Calculated properties

Formula, Symmetry, Theory, Remark, Result
monoclinic NbVWMo3 intermetallic, "P21/m, monoclinic", r²SCAN, -, real part ε1 of the complex permittivity for 633 nm light -2.0; imaginary relative permittivity (2nk) at 633 nm 28
monoclinic yttrium bromide (YBr4), "C2/m, monoclinic", r²SCAN+rVV10, -, intralayer electron effective mass 2.0 m_e; DOS effective mass md* of the conduction band 4.8 m_e; effective DOS Nc (T = 300 K) 2.6e+20 per cm³; energy separation between the two lowest conduction bands 1.26 eV; valence-band hole effective mass 15 m_e; in-plane hole effective mass 18 m_e
C10H4Br4N2, P-1, r²SCAN+rVV10 shifted to the HSE06 gap, -, refractive index in the long-wavelength limit 1.86; ε_inf 3.46; index of refraction at 589 nm 1.91; long-wavelength birefringence 0.131; birefringence Δn at 589 nm 0.142; Abbe number Vd 22
tetragonal scandium rhodium germanide (ScRh4Ge6), "I-42m, tetragonal", r²SCAN, -, nearest-neighbour Rh–Ge distance 2.38 angstrom; nearest-neighbour Sc–Rh distance 2.94 angstrom
monoclinic C12H16Cl2O2, "P21/c, monoclinic", r²SCAN+rVV10, -, hole effective mass along a 3.5 m_e; hole effective mass along b 41 m_e
orthorhombic iridium fluoride (IrF4), "P212121, orthorhombic", r²SCAN shifted to the HSE06 gap, -, theoretical optical absorption onset relative to Eg 0.00 eV; energy at which direct absorption first reaches 10 per micrometre 2.30 eV; α at 589 nm (direct transitions only) 0.00 per μm; ideal solar cell efficiency for a 0.5 μm thick absorber with direct absorption only 17.1 %
monoclinic rubidium beryllium oxide (Rb2BeO2), "C2/m, monoclinic", r²SCAN, -, non-SOC r2SCAN band gap 2.69 eV
rock-salt PbTe, Fm-3m, r²SCAN+rVV10, -, average Bader volume of Pb 27.7 Å³; average Bader volume of Te 40.7 Å³
monoclinic PbSiH2F8, "C2/m, monoclinic", r²SCAN+rVV10, -, conduction-band effective mass 1.90 m_e
tetragonal Ca5RhAg4 intermetallic, "P4/mmm, tetragonal", r²SCAN, -, "Rh 4d electron count per atom (filled states) 9.0; rhodium 4d band centre (filled states only, Fermi level at zero) -1.70 eV; Ag 4d electron count per atom (filled states) 9.9; silver 4d band centre (filled states only, Fermi level at zero) -5.09 eV"
tetragonal Ta2Nb5Sn intermetallic, "I4/mmm, tetragonal", r²SCAN, -, bandgap calculated with spin–orbit coupling (SOC) 0.00 eV
tetragonal Sr2Ca5Mg intermetallic, "I4/mmm, tetragonal", r²SCAN, -, product of resistivity and electron mean free path along the least favourable axis 36.5 ×10⁻¹⁶ Ω m²
triclinic C30H28N2O4, "P-1, triclinic", r²SCAN+rVV10, -, N 2p electron count per atom (filled states) 3.6; occupied N 2p band center relative to the valence band maximum -5.64 eV
hexagonal iron silicide (Fe2Si), "P-62m, hexagonal", r²SCAN, -, interband part of Im ε(ω) at a photon energy of 0.5 eV 40; interband part of Im ε(ω) at a photon energy of 0.75 eV 36; interband part of Im ε(ω) at a photon energy of 1 eV 43; interband part of Im ε(ω) at a photon energy of 1.25 eV 43; interband part of Im ε(ω) at a photon energy of 1.5 eV 32; interband part of Im ε(ω) at a photon energy of 2 eV 25
orthorhombic Ca3Pt3In intermetallic, "Cmcm, orthorhombic", r²SCAN, -, unscreened intraband plasma energy 3.66 eV; lowest unscreened intraband plasma energy over electric-field directions 2.81 eV; lowest plasmon frequency 11.31 eV; Q_LSP (−ε′/ε″) at 633 nm 0.32; solar absorptivity of the opaque material 42 %; luminous transmittance of a 10 nm thick film 44 %
orthorhombic Y2NiAl2 intermetallic, "Immm, orthorhombic", r²SCAN, -, Y-site Vzz 2.53 ×10²¹ V/m²; EFG asymmetry (Y) 0.34; Ni-site Vzz 0.89 ×10²¹ V/m²; EFG asymmetry (Ni) 0.14; absolute value of eQV_zz/h at the nickel nucleus 3.47 MHz; frequency of the uppermost Ni NQR line 1.74 MHz
orthorhombic magnesium tin fluoride (MgSnF4), "Cmc21, orthorhombic", r²SCAN shifted to the HSE06 gap, -, energy at which direct absorption first reaches 1 per micrometre 5.84 eV; theoretical optical absorption onset relative to Eg 0.21 eV; energy at which direct absorption first reaches 10 per micrometre 5.96 eV; α at 589 nm (direct transitions only) 0.00 per μm; ideal solar cell efficiency for a 0.5 μm thick absorber with direct absorption only 0.0 %
triclinic C22H14N2, "P-1, triclinic", r²SCAN+rVV10, -, elastic stiffness C24 -0.5 GPa; elastic stiffness C25 -1.5 GPa; elastic stiffness C26 -0.6 GPa; elastic stiffness C34 5.0 GPa; elastic stiffness C35 23.1 GPa; elastic stiffness C36 4.4 GPa
BaGe7N10, Pc, r²SCAN, -, Ba 5p electron count per atom (filled states) 6.0; occupied Ba 5p band center relative to the valence band maximum -11.81 eV; Ge 4s electron count per atom (filled states) 0.8; occupied Ge 4s band center relative to the valence band maximum -9.91 eV; Ge 4p electron count per atom (filled states) 1.2; occupied Ge 4p band center relative to the valence band maximum -4.41 eV
tetragonal lanthanum platinum oxide (LaPt2O4), "I41/a, tetragonal", r²SCAN, -, enthalpy of formation -1.78 eV/atom
orthorhombic Fr5Am2S4ICl8, "Immm, orthorhombic", r²SCAN+rVV10, -, enthalpy of formation -1.89 eV/atom
orthorhombic Zr2Rh5Sn intermetallic, "Pbam, orthorhombic", r²SCAN, "metallic, and in good metals electrons carry most of the heat", ratio of bulk modulus to shear modulus 2.17; longitudinal wave velocity 5.61 km/s; vt 3.00 km/s; average sound speed v_avg 3.35 km/s; θD 396 K; amorphous limit of the lattice thermal conductivity 1.0 W/mK
monoclinic strontium hafnium tin oxide (Sr2HfSnO6), "P21/c, monoclinic", r²SCAN, -, Hf 5d electron count per atom (filled states) 1.8; occupied Hf 5d band center relative to the valence band maximum -2.62 eV; Sn 5s electron count per atom (filled states) 0.6; occupied Sn 5s band center relative to the valence band maximum -6.04 eV; Sn 5p electron count per atom (filled states) 0.9; occupied Sn 5p band center relative to the valence band maximum -3.53 eV
orthorhombic calcium silver antimonide (CaAg3Sb2), "Immm, orthorhombic", r²SCAN, -, reflectivity for light of wavelength 450 nm 56 %; reflectivity for light of wavelength 550 nm 52 %; reflectivity for light of wavelength 633 nm 51 %; reflectivity for light of wavelength 650 nm 50 %
monoclinic C12H10Cl2Cu2N2, "P21/c, monoclinic", r²SCAN+rVV10, -, elastic stiffness C11 29.2 GPa; elastic stiffness C12 11.1 GPa; elastic stiffness C13 11.4 GPa; elastic stiffness C22 51.4 GPa; elastic stiffness C23 12.8 GPa; elastic stiffness C33 25.1 GPa
TbPdIn, P-62m, r²SCAN, -, real part ε1 of the complex permittivity for 633 nm light 1.1; imaginary relative permittivity (2nk) at 633 nm 16
monoclinic copper fluoride (CuF2), "C2/m, monoclinic", r²SCAN shifted to the HSE06 gap, -, refractive index in the long-wavelength limit 1.65; ε_inf 2.71; index of refraction at 589 nm 1.68; long-wavelength birefringence 0.041; birefringence Δn at 589 nm 0.038; Abbe number Vd 25
rhombohedral BaSb2B2O7, "R32, rhombohedral", r²SCAN, -, DOS effective mass md* of the conduction band 3.0 m_e; effective DOS Nc (T = 300 K) 1.3e+20 per cm³; energy separation between the two lowest conduction bands 2.61 eV; valence-band hole effective mass 1.3 m_e; density-of-states mass md* for holes 1.3 m_e; effective DOS Nv (T = 300 K) 3.5e+19 per cm³
trigonal Cs3AgTe2O8, "P-3m1, trigonal", r²SCAN, -, Ag-site Vzz -0.71 ×10²¹ V/m²; EFG asymmetry (Ag) 0.00; Te-site Vzz -4.93 ×10²¹ V/m²; EFG asymmetry (Te) 0.00
monoclinic Sb4O5Br2, "P21/c, monoclinic", r²SCAN, -, Sb 5s electron count per atom (filled states) 1.6; occupied Sb 5s band center relative to the valence band maximum -6.63 eV; Sb 5p electron count per atom (filled states) 1.5; occupied Sb 5p band center relative to the valence band maximum -4.04 eV; O 2p electron count per atom (filled states) 5.0; occupied O 2p band center relative to the valence band maximum -3.91 eV
SrBiInCl6, P-31c, r²SCAN+rVV10, -, nearest-neighbour Bi–Cl distance 2.72 angstrom; nearest-neighbour Sr–Cl distance 2.89 angstrom; nearest-neighbour In–Cl distance 3.13 angstrom
rhombohedral FrNiAsO4, "R-3, rhombohedral", HSE06, -, magnitude of the largest Ni magnetic moment within atomic spheres 1.73 Bohr magnetons